Calculated properties

## Ni-site P substitution at the coincidence interface joining Pnma NiSi(010) to Ta-terminated WC-type TaN(0001), one solute atom per 1.42 nm², with TaN strained 3.5% and -3% to fit a 5:19 surface-cell match at 7.4° rotation
GGA-PBEsol results
remark: the same calculation in r2SCAN missed its lab check; an idealized interface, with no sites tried inside the TaN; the conductor would break within itself first
ΔW$_{sep}$ per solute atom (Rice-Wang), solute on the NiSi fracture surface, negative for embrittlement: -1.28 eV

## Pd at the Σ9 (111)/($\bar{1}$$\bar{1}$5)[1$\bar{1}$0] ATGB of fcc Cu, areal solute density 1/1.00 nm⁻²
GGA-PBEsol results
remark: only its sign in r2SCAN was checked against measurements
Rice-Wang change in work of separation per solute atom, solute at its most stable site on either fracture surface (negative if embrittling): 0.04 eV

## interfacial Ar at coincident Cu(111)/Ru(0001), areal solute density 1/0.72 nm⁻², commensurate 13:12 surface cells, θ = 16.1°, ε(Ru) = -2.7%, -2.7%
RPBE results
remark: the same calculation in r2SCAN missed its lab check; an idealized interface, with no sites tried inside the Ru; the conductor would break within itself first
Rice-Wang change in work of separation per solute atom, solute on the Ru fracture surface (negative if embrittling): -5.29 eV

## interfacial Sb at coincident Mo(110)/Ru(0001), areal solute density 1/1.05 nm⁻², commensurate 15:16 surface cells, θ = 24.7°, ε(Ru) = 3%, 0.9%
GGA-PBEsol results
remark: the same calculation in r2SCAN missed its lab check; an idealized interface, with no sites tried inside the Ru
Rice-Wang change in work of separation per solute atom, solute on the Ru fracture surface (negative if embrittling): -1.96 eV

## Mn substituting for Ir at the coincidence interface of IrAl(110) with Ta-terminated WC-type TaN(0001), one solute atom per 1.14 nm², with TaN strained -0.4% and -4.2% to fit a 9:16 surface-cell match at 5.9° rotation
RPBE results
remark: the same calculation in r2SCAN missed its lab check; an idealized interface, with no sites tried inside the TaN; the conductor would break within itself first
ΔW$_{sep}$ per solute atom (Rice-Wang), solute on the TaN fracture surface, negative for embrittlement: 0.52 eV

## vanadium at the coincidence-lattice interface of copper (111) with the titanium-terminated (111) face of TiN, one solute atom per 0.66 nm², with TiN strained -2.4% and -2.4% to fit a 4:3 surface-cell match at 30° rotation
RPBE results
remark: the same calculation in r2SCAN missed its lab check; an idealized interface, with no sites tried inside the TiN; the conductor would break within itself first
Rice-Wang change in work of separation per solute atom, solute on the Cu fracture surface (negative if embrittling): 0.39 eV

## Co substituting for Ni at the (111) twin boundary in MnP-type NiSi, one solute atom per 1.14 nm²
r²SCAN results
remark: not checked against measurements; the cut leaves faces that lie above the crystal's plain ones
Rice-Wang change in work of separation per solute atom, solute at its most stable site on either fracture surface (negative if embrittling): 0.07 eV
W$_{sep}$(segregated) − W$_{sep}$(clean), solute at the lowest-energy site on either fracture surface: 0.01 J/m²
fracture-surface segregation energy, lowest over the sites of both surfaces, relative to substitutional solute in bulk NiSi (negative = attractive): 0.13 eV

## Mo on the Cu site at the (112)[1$\bar{1}$0] symmetric tilt grain boundary in θ-CuAl$_{2}$, areal solute density 1/0.83 nm⁻²
GGA-PBEsol results
remark: not checked against measurements; the fracture surfaces are metastable
Rice-Wang change in work of separation per solute atom, solute at its most stable site on either fracture surface (negative if embrittling): 0.10 eV